{"formula": "baddeleyite (zirconium oxide)", "case": "nearest-neighbor Oᵢ–Oᵢ pair, charge +1, spin 1/2, about C1 symmetry, nucleus: O with 1 O at 1.45 Å and 3 Zr at 2.19 to 2.30 Å, part of the defect, 4.73 Å from the atom with the most spin", "xc": "r²SCAN on HSE06 geometries", "¹⁷O quadrupole coupling constant [MHz]": -17.6, "integrated spin magnetization in the atom's Voronoi volume [electrons]": 0.000}
{"formula": "the gas-phase dissociative electron attachment e⁻ + GaCl(NMe2) → GaCl + NMe2⁻", "xc": "r²SCAN-D4//ωB97X-D3(BJ)", "remark": "not checked against measurements", "0 K thermochemical limit for the reaction [eV]": 0.44}
{"formula": "isomerization of the cyclic adsorbate cyclo[C(CH₃)(O)CHCHCHCH]* to ring-opened CH₃C(O)CHCHCHCH* on Rh(111)", "xc": "rev-vdW-DF2", "C···C distance in the TS, breaking bond [angstrom]": 2.12, "transition-state imaginary-mode wavenumber with immobile slab atoms, sign dropped [cm-1]": 434, "net QTAIM charge on the adsorbate in the transition state [e]": -0.47, "ZPE(TS) − ZPE(reactant state) [eV]": -0.07}
{"formula": "gas-phase electron-impact dissociative ionization MnI + e⁻ → I⁺ + Mn + 2e⁻", "xc": "B2GP-PLYP-D3(BJ)//ωB97X-D3(BJ)", "remark": "not checked against measurements; includes a large, rough spin-orbit shift", "0 K thermochemical limit for the reaction [eV]": 12.45}
{"formula": "additional copper atom in the amorphous Zr₂Al₂O₇ matrix", "case": "averaged over the lowest-energy site in each cell", "xc": "PBEsol on r²SCAN geometries", "remark": "not checked against measurements; a learned potential made the glass", "ε(2+/+) − Ev [eV]": 1.25}
{"formula": "reaction Ti(N(CH3)2)2(NH)Cl* → Ti(N(CH3)2)2NCl* + H* on N/Ti-terminated TiN(100)", "xc": "harmonic transition-state theory on rev-vdW-DF2", "remark": "this method missed its lab check on barriers", "log10 of the forward rate constant in s⁻¹ at 200 °C": -3.0, "log10 of the forward rate constant in s⁻¹ at 300 °C": -0.3, "log10 of the forward rate constant in s⁻¹ at 400 °C": 1.7, "log₁₀(k_−1/s⁻¹), reverse step, per site with θ = 1 for each reacting adsorbate, T = 300 °C": 6.8}
{"formula": "amorphous SiO2 with 4.1 OH per nm²", "case": "reaction [C2H3O2]* + Ru(dmbd)(CO)3 → [C2H3O2]Ru(dmbd)(CO)2* + CO (Ru(dmbd)(CO)3 = tricarbonyl(2,3-dimethylbutadiene)ruthenium) at a full inhibitor layer of acetic acid (bound by AcOH + OH* → C2H3O2* + H2O; 3.4 per nm²), 1.45 nm² cell, gas at 10 Pa", "xc": "transition-state theory on rev-vdW-DF2//r²SCAN+rVV10", "remark": "not checked against measurements; an unconfirmed saddle; one patch of a glass that a learned potential made; the slab has a lower form; with estimated vibrations", "log10 of net reaction events per site per second at 150 °C, disregarding competing reactions": -13.3, "log10 of net reaction events per site per second at 250 °C, disregarding competing reactions": -10.8, "log10 of net reaction events per site per second at 350 °C, disregarding competing reactions": -9.2}
{"formula": "reaction 3 Rh(C2H4)2Cp(g) + 4/3 Si3H8(g) → Rh3Si4(s) + 3 CpH(g) + 6 C2H4(g) + 23/6 H2(g)", "xc": "ωB97M-V with measured sublimation enthalpies and rev-vdW-DF2's formation energy of the solid", "remark": "this method missed its lab check", "heat of reaction at 298 K (ΔH) [eV]": -6.71}
{"formula": "clean C54 TiSi₂(001) surface", "case": "surface Ti atom (bonded to H and 8 Si, and to C of the adsorbate; level with the adsorbate-free surface's top heavy atom) beside reacted Pt(MeCp)Me3 (split into C3H9Pt (on Si and Ti) and C6H7 (on Ti)), coverage = 0.64/nm2", "xc": "r²SCAN on r²SCAN+rVV10 geometries", "remark": "the thin slab distorts; the surface is metastable, as it has a lower form; other products may be lower", "ground-state q_Bader(Ti) [e]": 1.32, "atoms-in-molecules (AIM) charge on Ti with the core vacancy present and its charge counted [e]": 0.91}
{"formula": "oxidation of the In–As bond in the InAs cluster model In(OH)₂(H₂O)-AsH₂ by HO₂⁻ in water", "case": "3 more waters included explicitly, 1 mol dm⁻³ etchant, oxidation proceeds stepwise", "xc": "r²SCAN-D4/SMD//B3LYP-D4", "remark": "this method missed its lab check; the change with temperature is unreliable; the metal has fewer neighbors than in many solids, so may react far more easily than its film; the metal may hold too few waters; ωB97M-V's barriers on metals are below measured ones", "log10 of the per-bond transition state theory rate in s⁻¹ at 80 °C in 1 M etchant": 3.4}
{"formula": "tin silicate model compound Si(OH)₃-OSn(OH)₃ undergoing Si–O rupture through acidic hydrolysis with H₃O⁺ in aqueous medium", "case": "1 M etchant, 3 more waters treated explicitly, associative channel", "xc": "LC-ωPBE-D3(BJ)/SMD//B3LYP-D4", "remark": "this method missed its lab check; the change with temperature is unreliable; the metal has fewer neighbors than in many solids, so may react far more easily than its film; the metal may hold too few waters; forms with a further bridge, which can be much lower, were left out", "log10 of the per-bond transition state theory rate in s⁻¹ at 80 °C in 1 M etchant": 3.8, "log10 of the per-bond transition state theory rate in s⁻¹ at 160 °C in 1 M etchant": 5.2}
{"formula": "gas-phase dissociative ionization e⁻ + Fe(C4H6)(CO)2 → Fe(CO)2⁺ + 1,3-C4H6 + 2 e⁻", "case": "ligand: butadiene", "xc": "ωB97M-V//ωB97X-D3(BJ)", "remark": "not checked against measurements; a ground state's spin is unsure", "0 K thermochemical limit for the reaction [eV]": 8.22}
{"formula": "ion-pair production in the gas phase (e + BF(NH₃) → B(NH₃)⁺ + F⁻ + e)", "xc": "CCSD(T)//ωB97X-D3(BJ)", "remark": "not checked against measurements", "0 K thermochemical limit for the reaction [eV]": 9.75}
{"formula": "reduced-density amorphous InGaZnO₄ (ρ = 5.53 g cm⁻³)", "case": "O atom (bonded to 2 In and 2 Zn; to 2 In and 1 Zn without the defect; 3.69 Å from the defect) at interstitial H (charge +1; as a hydroxyl; nearest metals In at 2.6 Å, In at 2.6 Å, In at 2.7 Å, Ga at 2.8 Å and Ga at 2.8 Å)", "xc": "r2SCAN meta-GGA", "remark": "not checked against measurements; a learned potential made the glass; includes a lasting rearrangement of the glass; without the cell's charged background, about 0.2 eV higher per unit of positive charge; with the core hole its sign may differ", "initial-state oxygen 1s core-electron binding energy minus its mean value in the film without defects [eV]": 0.16, "initial-state O 1s core-level binding energy shift relative to the same atom in the defect-free structure [eV]": 0.23}
{"formula": "nickel disilicide (NiSi₂)", "sg": "#225", "case": "Cr(Ni)", "xc": "DFT (PBEsol)", "remark": "not checked against measurements", "ΔEf at a hydrostatic volume change ΔV/V0 = -1.5% [meV]": -40, "ΔEf at a hydrostatic volume change ΔV/V0 = +1.5% [meV]": 39, "formation energy shift under -2% in-plane biaxial strain on (001) [meV]": 43, "formation energy shift under +2% in-plane biaxial strain on (001) [meV]": 92, "change in defect formation energy at -1% strain under uniaxial stress along [100] [meV]": 4, "change in defect formation energy at +1% strain under uniaxial stress along [100] [meV]": 12}
{"formula": "SnO2 (P42/mnm) with Hf on 2.08% of the Sn sites (5.7×10²⁰ cm⁻³)", "case": "periodic array of neutral dopants, at the undoped r2SCAN lattice, no spin-orbit coupling", "xc": "r2SCAN meta-GGA", "remark": "not checked against measurements", "dopant-induced VB edge shift (host-core reference) [eV]": 0.000, "remaining spectral weight at the top of the valence band [%]": 100, "atom-projected weight of Hf at the valence band edge EV [%]": 0.0, "CBM shift upon doping, with host-core alignment [eV]": 0.077, "Bloch character retained by the conduction band edge [%]": 98, "projection of the CBM state onto Hf [%]": 0.4}